Q: What does HSE give for Pb3SnS4 [C2/c] (-1.5% uniaxial strain along [001], other dimensions held) (remark: doubtful: the cell may not be fully relaxed)?
A: The minimum first-shell distance around Sn is 2.890 Å and the longest Sn–neighbour distance in the first coordination sphere is 2.945 Å.

Q: What does r²SCAN give for monoclinic Cu4ZnHgSn2Se6Te2 [Cm, no. 8]?
A: The minimum first-shell distance around Sn is 2.571 Å and the longest Sn–neighbour distance in the first coordination sphere is 2.795 Å.